Within HSE06, Ge substituting for Ga (Ge(Ga)) in Y2Ir3Ga in R-3m, rhombohedral (sublattice concentration 1/4) is found to have a density of states within about 0.4 eV of the Fermi energy of 0.437 states/eV per atom.

Cd substituting for In (Cd(In)) in Sc2InN3 in Pmmm, orthorhombic (sublattice concentration 1/4) was studied in rev-vdW-DF2 (remark: doubtful: it includes the strain energy of another functional's geometry), where its substitution energy E_sub equals 1.4 eV.

The (10-10) surface of IrPt2 in P-3m1 (21.5 Å film) was studied in PBEsol, where its workfunction equals 5.6 eV.

A neutral La-on-Ga antisite (La(Ga)) (12-fold site) in Mg2La3Ga9 in C2/m, monoclinic (28-atom cell, μi = μi(pure element)) was studied in PBEsol, where its defect formation energy equals 1.2 eV.